DFT results

fluorinated rutile SnO2(110), with 4.7 terminal F and 4.7 bridging F per nm², recoil ejection of F from the surface, F knocked outward at 0° to the surface normal, no atom higher, 1 F-Sn bond to the substrate, 1.29 nm² supercell at 0 K
functional: r²SCAN molecular dynamics
remark: not checked against measurements
outward kinetic energy left to the F once it has escaped (estimated after a recoil of 4.687 eV): 0.16 eV
outward kinetic energy left to the F once it has escaped (estimated after a recoil of 6.407 eV): 1.93 eV

rearranged form of fluorinated β-Ga2O3(010), with terminal F and bridging F, recoil ejection of F from the surface, F sitting 0.31 Å below the top atom, 2-fold coordinated to substrate Ga, kicked straight out along the normal, lateral cell area 1.37 nm², 0 K
functional: r²SCAN molecular dynamics
remark: not checked against measurements
outward kinetic energy left to the F once it has escaped (estimated after a recoil of 6.866 eV): 0.32 eV
outward kinetic energy left to the F once it has escaped (estimated after a recoil of 9.17 eV): 2.62 eV